Crystal & Case & Functional & Change in the cell's outward dipole (after the step, with any gaseous product gone, from the surface before the step) [e Å] \\
\hline
bromine-passivated Si(100)-2×1 surface with one bromine atom on each dimer atom & etch step (*Si)2(*SiBr)SiBr + H2O(g) → (*Si)2(*SiBr)Si(OH) + HBr(g) (H2O replacing Br), computational cell spanning 1.18 nm² in the surface plane & r²SCAN+rVV10 & 0.04 \\
otherwise H-covered Si(001)-2×1, with its top layer of Ge & reaction SnH2* → Sn* + H2(g) (elimination from an adsorbed fragment; the group's H leaves with one of its own H atoms) bridging the two atoms of one dimer (Ge and Ge), calculated in a cell of 2.36 square nanometers & r²SCAN+rVV10 & 0.05 \\